Computed values

Within r2SCAN+rVV10, one CO molecule in compacted amorphous SiO₂ (one amorphous cell, at its Si8O8 ring bottleneck, nearest atom 1.67 Å from the center in the gas-free matrix, minimum penetrant–matrix distance C–O 2.42 Å) (remark: not checked against measurements; the glass is a bond-switching model) is found to have an activation energy of permeability (peak of the lowest-barrier path across the glass, gas-phase reference) of 1.62 eV, a migration energy E_m (deepest site to the peak of the lowest-barrier path across the glass) of 1.83 eV and a permeation-barrier zero-point correction ΔE_ZPE of 0.06 eV.

One H2O molecule in Si₂₇C₁₈O₄₅H₅₄ model of organosilicate glass (SiCOH) with a methyl-to-silicon ratio of 2:3 (single-cell bottleneck, center-to-nearest-atom distance 2.37 Å in the pristine glass, closest gas–glass approach 2.08 Å between H and H) was studied in r2SCAN+rVV10 (remark: not checked against measurements; the glass is a bond-switching model; a lower path may be missing), where its activation energy of permeability (peak of the lowest-barrier path across the glass, gas-phase reference) equals -0.21 eV, its migration energy E_m (deepest site to the peak of the lowest-barrier path across the glass) equals 0.33 eV and its permeation-barrier zero-point correction ΔE_ZPE equals 0.04 eV.